{"formula": "LiNbO3-type lithium tantalate", "case": "Mo_Li", "xc": "HSE06", "distance from the Mo atom to its nearest neighbour, O (charge +2) [Å]": 2.09, "displacement of the Mo atom from the lattice site (charge +2) [Å]": 0.20, "distance from the Mo atom to its nearest neighbour, O (charge +1) [Å]": 2.11, "displacement of the Mo atom from the lattice site (charge +1) [Å]": 0.39, "distance from the Mo atom to its nearest neighbour, O (charge -1) [Å]": 2.16, "displacement of the Mo atom from the lattice site (charge -1) [Å]": 0.47}
{"formula": "alpha-beryllium oxide", "case": "Mo_Be", "xc": "HSE06", "distance from the Mo atom to its nearest neighbour, O (charge +4) [Å]": 1.76, "displacement of the Mo atom from the lattice site (charge +4) [Å]": 0.22, "distance from the Mo atom to its nearest neighbour, O (charge +3) [Å]": 1.76, "displacement of the Mo atom from the lattice site (charge +3) [Å]": 0.28, "distance from the Mo atom to its nearest neighbour, O (charge +2) [Å]": 1.86, "displacement of the Mo atom from the lattice site (charge +2) [Å]": 0.25}
{"formula": "cubic Y2O3", "sg": "Ia-3", "case": "interstitial Mo", "xc": "r2SCAN", "distance from the Mo atom to its nearest neighbour, O (charge 0) [Å]": 2.30}
{"formula": "alpha-Ga2O3", "sg": "R-3c", "case": "Mo on Ga's site", "xc": "r2SCAN", "remark": "this charge state isn't settled", "distance from the Mo atom to its nearest neighbour, O (charge 0) [Å]": 2.06, "displacement of the Mo atom from the lattice site (charge 0) [Å]": 0.05}
{"formula": "normal spinel magnesium aluminate", "case": "Mo_i", "xc": "DD-RSH-CAM", "remark": "this charge state isn't settled", "distance from the Mo atom to its nearest neighbour, O (charge -1) [Å]": 1.97, "distance from the Mo atom to its nearest neighbour, O (charge -2) [Å]": 2.04, "distance from the Mo atom to its nearest neighbour, O (charge -3) [Å]": 2.14}
{"formula": "ZnO (zinc oxide)", "case": "Mo_i", "xc": "DD-RSH-CAM", "remark": "the guest may have taken a host atom's site; this charge state isn't settled", "distance from the Mo atom to its nearest neighbour, O (charge +6) [Å]": 1.77, "distance from the Mo atom to its nearest neighbour, O (charge +5) [Å]": 1.79, "distance from the Mo atom to its nearest neighbour, O (charge +4) [Å]": 1.86}
{"formula": "orthorhombic Si2ON2 (disilicon dinitride oxide)", "sg": "Cmc2_1, orthorhombic", "case": "Mo_i", "xc": "r2SCAN", "distance from the Mo atom to its nearest neighbour, O (charge +3) [Å]": 2.11, "distance from the Mo atom to its nearest neighbour, O (charge +2) [Å]": 2.19, "distance from the Mo atom to its nearest neighbour, O (charge +1) [Å]": 2.31, "distance from the Mo atom to its nearest neighbour, N (charge 0) [Å]": 2.23, "distance from the Mo atom to its nearest neighbour, N (charge -1) [Å]": 2.22, "distance from the Mo atom to its nearest neighbour, N (charge -2) [Å]": 2.20}
{"formula": "ZrO2", "sg": "P42/nmc", "case": "Mo on Zr's site", "xc": "r2SCAN", "remark": "this charge state isn't settled", "distance from the Mo atom to its nearest neighbour, O (charge -2) [Å]": 2.05, "displacement of the Mo atom from the lattice site (charge -2) [Å]": 0.33}